Computed values

crystal & symmetry & case & theory & remark & result & observed \\
\hline
tetragonal AlCuSrSi$_{2}$ & I$\bar{4}$m2 & - & r²SCAN & - & formation energy -0.36 eV/atom & - \\
HgSnAs2 & I-42d & - & r2SCAN+D3(BJ)+SOC & - & formation energy -0.06 eV/atom & - \\
orthorhombic TeO$_{2}$ & Fdd2 & +3% biaxial strain in the (001) plane, other dimensions held & r2SCAN+rVV10 & - & energy relative to the unstrained cell 10.93 meV/atom; mean in-plane stress, positive in tension 3.908 GPa & - \\
rhombohedral ZnBeSTe & R3m & - & PBEsol & - & volume 20.9 Å³/atom & - \\
orthorhombic InAl$_{2}$Co$_{6}$Zr$_{3}$ & Immm & - & r2SCAN+rVV10 & - & density of states within about 0.4 eV of the Fermi level 0.492 states/eV per atom; spin polarisation near the Fermi level 38.48 %; largest spin moment on one atom 0.811 μB; energy of mixing from ZrCo2Al and ZrCo2In in the Fm-3m structure 4.228 meV/atom & - \\
tetragonal GaAgS$_{2}$ & - & - & LDA & - & calculated band gap 0.88 eV & band gap 2.62 eV (298 K) \\
Mo2GaC & R3m & - & PBEsol & - & elastic constant C13 164.8 GPa; elastic constant C33 357.2 GPa; elastic constant C44 145.2 GPa; Drude plasma energy (mean over directions) 5.072 eV; Drude plasma energy (in the basal plane) 5.738 eV; Drude plasma energy (along c) 3.365 eV & - \\
SrGeF6 & Fm-3m & +1.2% biaxial strain in the (111) plane & r²SCAN & - & mean electronic relative permittivity 1.790; long-wavelength refractive index (mean over directions) 1.338; birefringence (extraordinary less ordinary index) -0.005 & - \\
trigonal Ti$_{6}$O & P$\bar{3}$1m & +3.6% uniaxial strain along [0001], other dimensions held & PBEsol & without LO-TO splitting & highest zone-center phonon frequency 488 cm-1 & - \\
GaVO4 & F-43m & - & LDA+U & - & lowest optical phonon at the zone centre (negative if imaginary) -59.07 cm⁻¹ & - \\
Cu4S3O & I-42m & - & r²SCAN & - & density of states within about 0.2 eV of the Fermi level 0.421 states/eV per atom & - \\
trigonal SrBe$_{2}$As$_{2}$ & P$\bar{3}$m1 & - & PET-MAD-S 1.6 (machine-learned potential) & - & formation energy -0.73 eV/atom & - \\
MgCd2ZnTe4 & R3m & - & MACE-MPA-0 (machine-learned potential) & without LO-TO splitting & highest zone-center phonon frequency 245 cm-1 & - \\
cubic V$_{2}$RbCsN$_{4}$ & F$\bar{4}$3m & -1% uniaxial strain along [110] & PET-OMAD-S (machine-learned potential) & without LO-TO splitting & highest zone-center phonon frequency 1063 cm-1 & - \\
tetragonal InSb & P4/nmm & - & vdW-DF3-opt1 & doubtful & mean Fermi velocity 6.155 10⁵ m/s & - \\
tetragonal Al$_{2}$CuPSe$_{2}$ & I$\bar{4}$m2 & - & PET-OMat-S (machine-learned potential) & - & shear modulus (Hill average) 33.31 GPa; Young's modulus (Hill average) 86.18 GPa; elastic constant C11 125.0 GPa; elastic constant C12 30.94 GPa; elastic constant C13 53.96 GPa; elastic constant C33 98.16 GPa & - \\